| Compound | Symmetry | Case | Functional | Length of the most stretched Mo–Mo bond at 12.5% tensile strain [Å] | Length of the most stretched Mo–Mo bond at 15% tensile strain [Å] | Length of the most stretched Mo–Mo bond at 17.5% tensile strain [Å] |
|---|---|---|---|---|---|---|
| Mo | Im-3m | ordered alloy with Ti on 1 of 16 Mo sites, neutral Mo15Ti cell of symmetry Pm-3m, in tension along [100], other stresses relaxed | DFT (r2SCAN) | 3.576 | 3.672 | 3.754 |